Calculations on one HF molecule on free-standing monolayer h-BN with a triangular 16-atom hole (ten B and six N) whose 12 rim atoms are replaced by O (relaxed defect not equivalent on both faces, the upper face chosen by convention) with r2SCAN+rVV10 yield a vibrational zero-point correction to the saddle-point energy for permeation, measured from the free gas of 0.070 eV.